Computed values

r²SCAN gives the Co_Ti defect in rutile titania a nearest-neighbour Co–O distance, charge state -2 of 2.01 angstrom, a cobalt displacement from the lattice site in the -2 charge state of 0.00 angstrom, a nearest-neighbour Co–O distance, charge state -3 of 2.01 angstrom and a cobalt displacement from the lattice site in the -3 charge state of 0.00 angstrom.
r²SCAN+rVV10 gives an MFM capacitor at 0 V (ferroelectric: tetragonal P4mm PbZr0.5Ti0.5O3 (001), both electrodes: Ag (001)) (16 cation planes thick, ending in (Zr,Ti)O2 below and PbO above, ordered alloy, fcc Ag strained to fit the film, single domain, polarized away from the top interface, planes counted from the interface that the polarization points away from) (remark: not checked against measurements; an interface reacted) an average cation Bader charge in cation layer 7 of 1.40 e, an average cation Bader charge in cation layer 8 of 2.46 e, an average cation Bader charge in cation layer 9 of 1.40 e, an average cation Bader charge in cation layer 10 of 2.46 e, an average cation Bader charge in cation layer 11 of 1.40 e and an average cation Bader charge in cation layer 12 of 2.46 e.
GGA-PBEsol predicts that CaTiO3 perovskite (1 Sc replacing Ti, 1 H interstitial, 8-f.u. cell) (most stable configuration found, fully relaxed, P1 symmetry, pseudocubic a ≤ b ≤ c, clamped single-domain values at 0 K) (remark: the same calculation in r2SCAN+rVV10 missed its lab check; the cell is polar, so this may be a frozen ferroelectric's response; r2SCAN+rVV10 overestimates undoped CaTiO3's permittivity) has a dielectric constant along b between fields of ±1 MV/cm of 108, an induced polarization ΔP_b at 1 MV/cm (E ∥ b, polarity with the weaker response) of 9.28 μC cm⁻², a W_st (1 MV/cm, E ∥ b, stiffer sense) of 3.65 J/cm³, a P_ind along b at 1 MV/cm (softer field polarity) of 9.70 μC cm⁻² and a stored energy density U under an electric field of 1 MV/cm in the more polarizable sense along b of 3.81 J/cm³.
r²SCAN+rVV10 predicts that strontium-doped Hf0.5Zr0.5O2 in the polar Pca2_1 phase, Sr on 3.12% of cation sites with compensating V_O on 1.56% of O sites (coherent with the (001) plane of the polar phase at -3% biaxial strain, in its own most stable orientation, one SQS supercell (Zr16Hf15SrO63)) has an effective coordination number (ECN) of Sr of 6.2, a mean bond distance of Sr to its bonded neighbours of 2.435 angstrom, an effective coordination number (ECN) of Hf of 6.7, a mean bond distance of Hf to its bonded neighbours of 2.120 angstrom, an effective coordination number (ECN) of Zr of 6.6 and a mean bond distance of Zr to its bonded neighbours of 2.134 angstrom.
HSE06 on r²SCAN geometries gives an O atom (bonded to 2 In and 2 Zn; 3.10 Å from the defect) at an O vacancy (charge +2; the missing O was bonded to 2 In and 2 Zn; nearest metals In at 2.4 Å, In at 2.5 Å, Zn at 2.6 Å, Zn at 2.6 Å and Zn at 3.4 Å) in amorphous In-Zn oxide (In:Zn = 1:5) (remark: such values missed their lab check; a learned potential made the glass) a ¹⁷O quadrupole coupling C_Q (eQV_zz/h) of 2.81 MHz.
r²SCAN+rVV10 gives an O atom (bonded to C, and to Hf of the surface) of intact adsorbed HCOOH on hydroxylated monoclinic (-111) HfO2 with surface densities of 2.3 × 10¹⁴ cm⁻² terminal OH, 2.3 × 10¹⁴ cm⁻² bridging OH and 2.3 × 10¹⁴ cm⁻² H2O (adsorbed at an areal density of 0.76/nm²) (remark: at best metastable, as a reacted form is lower) a bond length d(O-C) of 1.25 angstrom, an interatomic distance of the O-Hf bond (adsorbate to substrate) of 2.22 angstrom and a height h above the top non-H atom of the adsorbate-free slab of 0.3 angstrom.
HSE gives interstitial Ag in β-Si3N4 [P63/m] (charge -2, spin 1/2, about Cs symmetry, nucleus: N with 3 Si at 1.73 to 1.77 Å, 3.38 Å from the atom with the most spin, mean of 2 alike) (remark: this charge is never the stable one) a PAW-sphere p spin population of the atom of 0.014 electrons.
B3LYP-D4/C-PCM predicts that the fifth transition state in the aqueous oxidation of the In-P bond of In(OH)2(H2O)-PH2 (a cluster model of InP) by H2O2 (3 further explicit waters, etchant at 1 mol/L, multistep oxidation; at this point: In-P breaks) has an In-P bond distance (bond to the leaving group) of 3.391 angstrom and a magnitude of the imaginary wavenumber of 65 cm^-1.
DD-RSH-CAM gives the Ta_Bi defect in rhombohedral bismuth(III) telluride a nearest-neighbour Ta–Te distance, charge state +2 of 2.75 angstrom, a tantalum displacement from the lattice site in the +2 charge state of 0.17 angstrom, a nearest-neighbour Ta–Te distance, charge state +1 of 2.80 angstrom, a tantalum displacement from the lattice site in the +1 charge state of 0.23 angstrom, a nearest-neighbour Ta–Te distance, charge state 0 of 2.84 angstrom and a tantalum displacement from the lattice site in the 0 charge state of 0.23 angstrom.
ωB97M-V/SMD//B3LYP-D4 predicts that the aqueous cleavage of the Sn-O bond of Sn(OH)F2-OSn(OH)3 (a cluster model of SnO2) by F⁻ (3 further explicit waters, etchant at 1 mol/L, a path on which the metal first binds the new group) (remark: this method missed its lab check; the vibrations don't confirm a saddle; includes the metal's uptake of water; the metal may hold too few waters; forms with a further bridge, which can be much lower, were left out) has an electronic energy of the first saddle point (Sn–F bond making with H transfer) relative to the separated-reactant asymptote of -182.1 kJ/mol.
RPBE on rescaled r²SCAN geometries predicts that a free-standing [10-10] nanowire (d = 0.82 nm) of NbSi2 (niobium disilicide) [P6_222] (wire stoichiometry Nb10Si20, 30 atoms in the 1D unit cell) (remark: this method missed its lab check on elements' work functions) has a work function of 4.05 eV.
r²SCAN gives manganese diffusion via vacancies in Al3Ni2 [P-3m1] (on the Al sublattice, in a pair with one Al vacancy) a Q_B(Mn, TS) from Bader charge analysis of 0.51 e, a transition-state manganese magnetic moment of 3.79 μ_B, a relaxation volume at the saddle point of -1.0 Å³, a nearest manganese-nickel distance at the transition state of 2.47 angstrom and a nearest manganese-aluminum distance at the transition state of 2.71 angstrom.
r²SCAN gives an O atom (bonded to 1 In and 2 Ga; 3.50 Å from the defect) at interstitial H (charge -1; as a hydroxyl; nearest metals Ga at 2.4 Å, Ga at 2.5 Å, In at 2.5 Å, Ga at 3.3 Å and Ga at 3.5 Å) in a-In–Ga–Zn–O with cation ratio In:Ga:Zn = 1:4:1 (remark: such values missed their lab check; a learned potential made the glass; the structure isn't a minimum in HSE06; metals trap two of the electrons, and in HSE06 such forms are almost never as stable as charge +1; includes a lasting rearrangement of the glass) a ¹⁷O quadrupole coupling C_Q (eQV_zz/h) of 5.50 MHz and an EFG asymmetry parameter η of 0.22.
HSE predicts that interstitial Au in cubic La2O3 [Ia-3] (with the pure elements as reservoirs) (remark: a lower state may be missing; not checked against measurements) has a formation energy with the Fermi level at midgap of 2.99 eV, a favoured charge state with the Fermi energy at the middle of the band gap of 1 e, a formation energy in the +3 charge state with the Fermi level at the valence band maximum of -1.89 eV and a formation energy in the +1 charge state with the Fermi level at the valence band maximum of 0.51 eV.
HISS gives the Si_Al defect in sapphire (aluminum oxide) (total magnetic moment 1 μB for q = 0 and 0 μB for q = -1, metastable configuration at q = -1) (remark: one charge is never the lowest (negative U); such barriers missed their lab check, and real ones can be far lower) a classical electron-capture energy barrier from the crossing of the configuration-coordinate curves, initial charge 0 of 0.00 eV and an E_b (Marcus), electron capture, q = 0 of 0.01 eV.
PBEsol on r²SCAN geometries predicts that the recoil ejection of AlF2 from the surface of AlN(0001) with an F to top-Al ratio of 3:4 (outward kick normal to the surface on all of AlF2 including shared ligands, 3 Al-N and 2 F-Al bonds to the surface, Al 1.69 Å below the highest atom, A = 1.00 nm², T = 0 K) (remark: not checked against measurements) has an unrelaxed binding energy of AlF2 (cost of removal as a neutral unit, all atoms fixed) of 13.32 eV.